Simulation summary

Formula	Space group	System	Theory	Remark	Result
amorphous multicomponent oxide with In, Ga and Zn cations in a mole ratio of 1:1:2	-	O atom (bonded to 2 Ga and 1 Zn; 2.85 Å from the defect) (the higher in shift of 2 such) at interstitial H (charge -1; as a hydroxyl; nearest metals Zn at 2.5 Å, Ga at 2.5 Å, Zn at 2.6 Å, Ga at 2.7 Å and Zn at 2.8 Å)	r²SCAN	not checked against measurements; a learned potential made the glass; metals trap two of the electrons, and in HSE06 such forms are almost never as stable as charge +1; includes a lasting rearrangement of the glass; without the cell's charged background, about 0.2 eV higher per unit of positive charge; with the core hole its sign may differ	initial-state ΔBE(O 1s) vs. the O mean in the defect-free film 0.28 eV; change in the atom's initial-state O 1s binding energy on introducing the defect -0.28 eV
monoclinic HfO2	P21/c	Lu on Hf's site next to a vacancy of O, charge +1, on the O site with 3 Hf at 2.04 to 2.14 Å	r²SCAN	such values missed their lab check	initial-state ΔBE(O 1s) vs. defect-free crystal (single atom at r = 5.1 Å from defect center) 0.65 eV
non-crystalline In-Ga oxide of metal composition In:Ga = 1:2	-	In atom (bonded to 6 O at 2.06 to 2.36 Å), defect-free, quenched sample 3	LAK on r2SCAN geometries	such values missed their lab check, which had only other elements; a learned potential made the glass	¹¹⁵In C_Q -287 MHz
amorphous In2O3	-	O atom (bonded to 4 In; 3.68 Å from the defect) at interstitial H (charge +1; as a hydroxyl; nearest metals In at 2.4 Å, In at 2.6 Å, In at 2.7 Å, In at 2.9 Å and In at 3.0 Å)	HSE06 on r2SCAN geometries	such values missed their lab check; a learned potential made the glass	C_Q(¹⁷O) -3.55 MHz
a shorted capacitor of wurtzite Al0.86Sc0.14N (0001) between Nb-ended NbN(111) electrodes	-	8 cation planes thick, ordered alloy with zigzag chains of the rarer cation, rock-salt NbN strained to fit the film, abrupt single-domain model	r2SCAN+rVV10	the same calculation in HSE06 missed its lab check	n-type Schottky barrier with polarisation pointing away from the interface 1.07 eV; conduction-band offset from the electrode Fermi level (P toward the interface) 2.11 eV; φBp at the interface where P points from the electrode into the film 2.89 eV; hole SBH at the interface on the head side of the polarization vector 1.85 eV
2H-WSe2	P63/mmc	vacancy of W next to interstitial H, 2H polytype, at the measured lattice, charge +1	r²SCAN	the ground state's spin is unsure	2-atom average of the W net atomic charge (Bader) at 3.9 Å from the defect center 1.17 e; 2-atom average of the Se net atomic charge (Bader) at 4.1 Å from the defect center -0.56 e; atoms-in-molecules (AIM) charge of one selenium atom 4.3 Å from the defect's center -0.48 e; atoms-in-molecules (AIM) charge of one selenium atom 4.4 Å from the defect's center -0.48 e; 2-atom average of the W net atomic charge (Bader) at 4.9 Å from the defect center 1.17 e
zinc-blende InP	F-43m	P on In's site next to a vacancy of In, charge -1, Cs symmetry, atom: the defect's P, with 4 P as neighbours	r²SCAN	further local modes may be missing	largest principal self-force constant with all other atoms frozen 12.9 eV/Å²; on-site force constant along the intermediate principal axis (all other atoms fixed) 10.8 eV/Å²; on-site force constant along the softest direction (all other atoms fixed) 10.8 eV/Å²
aqueous-phase reaction [Co(H2O)6]²⁺ + C6H18N4 → [Co(C6H18N4)(H2O)2]²⁺ + 4 H2O	-	ligand, in any protonation state: triethylenetetramine	ωB97M-V/C-PCM//B3LYP-D4 with no outer waters	the same calculation in ωB97M-V/SMD missed its lab check	lg K for complex formation at 25 °C 29.4
α-cristobalite SiO2(101) surface with 4.9 single silanol groups/nm²	-	reaction O-AlMe(OiPr)* + N2H4 → O-Al(OiPr)(NHNH2)* + CH4 (co-reactant's ligand exchange; following O-H* + AlMe2(OiPr) → O-AlMe(OiPr)* + CH4; the grafted Al is bonded to one O and one OH of the surface), 1.63 nm² cell	transition-state theory on r2SCAN+rVV10	this method missed its lab check on barriers	decadic logarithm of the unimolecular rate constant (s⁻¹) for reaction of the adsorbed complex at 400 °C 2.6
non-crystalline In-Ga oxide of metal composition In:Ga = 2:1	-	O atom (neighbours In at 2.19 Å (which has 6 O), In at 2.20 Å (5 O), In at 2.25 Å (6 O), In at 2.30 Å (6 O); 2.02 Å from the defect) at an O vacancy (charge +2; the missing O was bonded to 2 In and 2 Ga; nearest metals Ga at 2.3 Å, Ga at 2.3 Å, In at 2.4 Å, In at 2.4 Å and In at 3.6 Å)	LAK on r2SCAN geometries	such values missed their lab check; a learned potential made the glass	C_Q(¹⁷O) 3.21 MHz; quadrupolar asymmetry 0.83
non-crystalline Ga-Zn oxide of metal composition Ga:Zn = 1:1	-	O atom (bonded to 1 Ga and 2 Zn; 3.53 Å from the defect) at interstitial H (charge -1; as H on metal; nearest metals Zn at 1.6 Å, Zn at 1.8 Å, Ga at 3.1 Å, Ga at 3.2 Å and Zn at 3.3 Å)	r²SCAN	such values missed their lab check; a learned potential made the glass; usually not the lowest form at this charge	C_Q(¹⁷O) 4.93 MHz; quadrupolar asymmetry 0.62
AlN(10-10) passivated with one NH2 group per top-layer Al and one H atom per top-layer N	-	reaction N-AlMeCl* + NH2 → N-AlMe(NH2)* + Cl (ligand's substitution by a radical; following N-H* + AlMe2Cl → N-AlMeCl* + CH4; the grafted Al is bonded to one N and one NH2 of the surface), 0.93 nm² cell	RPBE//r2SCAN+rVV10	not checked against measurements	overall reaction energy ΔE (isolated reactants → isolated products) 0.78 eV; energy of the adsorbed products relative to the separated reactants, prior to desorption -0.19 eV; desorption energy of the gas-phase product 0.97 eV
gaseous AlMe2(NC4H8)	-	name: dimethyl(pyrrolidino)aluminium	ωB97M-V//ωB97X-D3(BJ)	-	cation energy change on optimisation from the neutral molecule's geometry -0.60 eV
ScF3(100) at its sixfold site	-	reaction Sc(NMe2)3* → Sc vacancy + Sc(NMe2)3(g) at a top Sc atom (originally bonded to 6 F), 1.62 nm² cell	rev-vdW-DF2//r2SCAN+rVV10	not checked against measurements; a state may be metastable; includes a rearrangement of the surface; the vacancy's form may be peculiar to r2SCAN+rVV10	desorption energy of the volatile etch product 3.73 eV
H-terminated diamond(100)-(2×1) with one H per dimer atom	-	etch step (*C)2(*CH)CH → the surface without it + CH2(g) (CH2 leaving, with its neighbour's H), 1.01 nm² cell	HSE06-D3(BJ)//r2SCAN+rVV10	r2SCAN+rVV10 missed its lab check on barriers; a spin crossing wasn't calculated; for the first to leave a perfect terrace; its electronic state is in doubt; no saddle was found; other bonds change too	energy barrier 11.18 eV
neutral Si–O bond hydrolysis in Si(OSiH3)F2–OSiH3 (SiO2 cluster model) in water	-	1 further explicit water, in pure water, associative path	ωB97M-V/SMD//B3LYP-D4	this method missed its lab check	ΔE_elec of the reactant complex vs. separated reactants -25.8 kJ/mol; ΔE_elec of TS1 (Si-O formation) vs. separated reactants -16.0 kJ/mol; first-intermediate (adduct) electronic energy relative to the free reactants -22.5 kJ/mol; electronic energy of TS2 (2 H transfers) relative to the separated reactants 13.1 kJ/mol; Eel(INT2, adduct) − Eel(separated reactants) -9.8 kJ/mol; third-step (Si–O bond scission) transition-state electronic energy relative to the reactants at infinite separation -5.8 kJ/mol